DFT results

Within AM05, In replacing vanadium in BaVF6 (R-3m, rhombohedral) (25% In doping) is found to have a net spin moment of the cell of 2 μB and a largest spin moment on one atom of 0.644 μB.